Computed values

We ran r²SCAN on CsNpAgS3 (Cmcm) and found that its density of states within about 0.4 eV of the Fermi level is 0.058 states/eV per atom, its spin polarisation near the Fermi level is 97.98 % and its largest spin moment on one atom is 3.002 μB. When the neutral Zr vacancy (V(Zr)) in Zr2Fe3Ge (P63/mmc) (36-atom simulation cell) is calculated with r2SCAN+rVV10, the density of states within about 0.4 eV of the Fermi level is 0.561 states/eV per atom, the spin polarisation near the Fermi level is -16.21 %, the net spin moment of the cell is 29.76 μB and the largest spin moment on one atom is 2.413 μB. When a Ta substitutional on As (Ta(As)) in Ag3AsO4 (P-43n) (site fraction 1/4) is calculated with r²SCAN (remark: doubtful: the average over energy may be far from the value at the Fermi level itself, and can even change the other way), the density of states within about 0.4 eV of the Fermi level is 0.167 states/eV per atom. When a Hf substitutional on Y (Hf(Y)) (8-fold site) in Y10Ga3As3 (P-62m) (doped with 10% hafnium) is calculated with rev-vdW-DF2, the density of states within about 0.4 eV of the Fermi level is 0.781 states/eV per atom. We ran BEEF-vdW on Fe substituting for W in W2B (I4/mcm) (25% Fe) and found that its density of states within about 0.4 eV of the Fermi level is 0.610 states/eV per atom, its spin polarisation near the Fermi level is -26.28 %, its net spin moment of the cell is 1.191 μB and its largest spin moment on one atom is 1.290 μB. We ran r²SCAN on Sr4MoO6 (R-3c) and found that its density of states within about 0.4 eV of the Fermi level is 0.262 states/eV per atom, its spin polarisation near the Fermi level is 99.91 % and its largest spin moment on one atom is 1.213 μB. We ran OFR2 on Pt substituting for Fe (site 2 of 4) in Sc3Fe8Ga (R3m) (12.5% Pt) and found that its density of states within about 0.4 eV of the Fermi level is 0.767 states/eV per atom, its spin polarisation near the Fermi level is -16.08 %, its net spin moment of the cell is 11.66 μB and its largest spin moment on one atom is 1.920 μB. When Sr2Ag3Zn (Fmmm) is calculated with BEEF-vdW, the density of states within about 0.4 eV of the Fermi level is 0.515 states/eV per atom.